Calculated properties

Within HSE06 ΔSCF on r²SCAN geometries, substitutional sulfur on the carbon site next to substitutional arsenic on the silicon site in 4H-SiC (4H polytype, charge +1, on the Si site with 4 C at 1.89 to 1.90 Å and the C site with 4 Si at 1.88 to 1.90 Å, atom: As with 3 C at 1.92 Å, 3 Si at 2.51 to 2.52 Å and 1 S at 2.67 Å, part of the defect) (remark: such values missed their lab check) is found to have a core-level As 3d binding-energy shift (relative to As on Si's site at charge +1) of -1.59 eV.

Within HSE06 ΔSCF on r²SCAN geometries, As on Ge's site next to Sb on Ge's site in rutile GeO2 (P42/mnm) (charge 0, atom: As with 6 O at 1.91 to 2.14 Å, part of the defect) (remark: such values missed their lab check) is found to have a core-level As 3d binding-energy shift (relative to As on Ge's site at charge +1) of -2.51 eV.